C13H10I2N2O (C2/c, #15) by r2SCAN+rVV10 → principal component of the electric field gradient at the oxygen site -12.7 ×10²¹ V/m², EFG asymmetry parameter η at the O site 0.81, O NQCC (absolute value) 7.84 MHz, highest pure quadrupole resonance frequency of oxygen 2.14 MHz, principal component of the electric field gradient at the nitrogen site -8.89 ×10²¹ V/m², EFG asymmetry parameter η at the N site 0.29
CaCu2O4 (Pmna, #53) by r2SCAN → principal component of the electric field gradient at the calcium site -1.45 ×10²¹ V/m², EFG asymmetry parameter η at the Ca site 0.05, Ca NQCC (absolute value) 1.43 MHz, highest pure quadrupole resonance frequency of calcium 0.307 MHz, principal component of the electric field gradient at the copper site -9.52 ×10²¹ V/m², EFG asymmetry parameter η at the Cu site 0.02
La2MgAl7 (P-4m2, #115) by r2SCAN → principal component of the electric field gradient at the lanthanum site 5.10 ×10²¹ V/m², EFG asymmetry parameter η at the La site 0.56, La NQCC (absolute value) 25.4 MHz, highest pure quadrupole resonance frequency of lanthanum 5.26 MHz, principal component of the electric field gradient at the magnesium site -1.12 ×10²¹ V/m², EFG asymmetry parameter η at the Mg site 0.00
Ca3La5Se8 (R-3m, #166) by r2SCAN+rVV10 → principal component of the electric field gradient at the calcium site -0.13 ×10²¹ V/m², EFG asymmetry parameter η at the Ca site 0.72, Ca NQCC (absolute value) 0.129 MHz, highest pure quadrupole resonance frequency of calcium 0.026 MHz
Mg3HfZr2N6 (C2/m) by r2SCAN → principal component of the electric field gradient at the hafnium site 4.94 ×10²¹ V/m², EFG asymmetry parameter η at the Hf site 0.09, Hf NQCC (absolute value) 402 MHz, highest pure quadrupole resonance frequency of hafnium 86.2 MHz, principal component of the electric field gradient at the zirconium site 2.16 ×10²¹ V/m², EFG asymmetry parameter η at the Zr site 0.07
Ni9ZnAs2 (I4/mmm, #139) by r2SCAN → principal component of the electric field gradient at the zinc site -0.59 ×10²¹ V/m², EFG asymmetry parameter η at the Zn site 0.00, Zn NQCC (absolute value) 1.75 MHz, highest pure quadrupole resonance frequency of zinc 0.525 MHz, principal component of the electric field gradient at the arsenic site 0.46 ×10²¹ V/m², EFG asymmetry parameter η at the As site 0.00
Na2PaSnSe4 (P2/m, #10) by r2SCAN+rVV10 → principal component of the electric field gradient at the tin site 1.73 ×10²¹ V/m², EFG asymmetry parameter η at the Sn site 0.28
NaBi(CO3)2 (Pmc21, #26) by r2SCAN → principal component of the electric field gradient at the sodium site 1.05 ×10²¹ V/m², EFG asymmetry parameter η at the Na site 0.73, Na NQCC (absolute value) 2.65 MHz, highest pure quadrupole resonance frequency of sodium 1.44 MHz, principal component of the electric field gradient at the bismuth site 5.65 ×10²¹ V/m², EFG asymmetry parameter η at the Bi site 0.48
Ba2Ta2O7 (C2/m) by r2SCAN → principal component of the electric field gradient at the barium site 8.90 ×10²¹ V/m², EFG asymmetry parameter η at the Ba site 0.57, Ba NQCC (absolute value) 50.8 MHz, highest pure quadrupole resonance frequency of barium 26.7 MHz, principal component of the electric field gradient at the tantalum site 14.4 ×10²¹ V/m², EFG asymmetry parameter η at the Ta site 0.17
Ba6Sb2AsSe (P21/c, #14) by r2SCAN+rVV10 → principal component of the electric field gradient at the antimony site -5.96 ×10²¹ V/m², EFG asymmetry parameter η at the Sb site 0.91, Sb NQCC (absolute value) 78.2 MHz, highest pure quadrupole resonance frequency of antimony 21.0 MHz, principal component of the electric field gradient at the arsenic site 4.15 ×10²¹ V/m², EFG asymmetry parameter η at the As site 0.73
YCu2 (P6/mmm) by r2SCAN → principal component of the electric field gradient at the yttrium site -3.00 ×10²¹ V/m², EFG asymmetry parameter η at the Y site 0.00, principal component of the electric field gradient at the copper site 5.84 ×10²¹ V/m², EFG asymmetry parameter η at the Cu site 0.00, Cu NQCC (absolute value) 31.1 MHz, highest pure quadrupole resonance frequency of copper 15.5 MHz
C4N4S4Cl2 (Pbca, #61) by r2SCAN+rVV10 → principal component of the electric field gradient at the chlorine site 36.5 ×10²¹ V/m², EFG asymmetry parameter η at the Cl site 0.13, Cl NQCC (absolute value) 72.2 MHz, highest pure quadrupole resonance frequency of chlorine 36.2 MHz